compound; symmetry; functional; result
K6S5; P31m; HSEsol; magnetic moment per atom 0.0 μB/atom
RhY3Si3; C2/m; r2SCAN; "theoretical density 5.32 g cm⁻³; energy relative to competing phases -1 meV per atom; energy of cohesion 5.54 eV atom⁻¹; electronic DOS g(EF) 0.52 per eV per atom"
ReTi2B6; P-6m2; PBE; calculated E_gap 0.0 eV
IrYTe; F-43m; HSE06; calculated E_gap 0.0 eV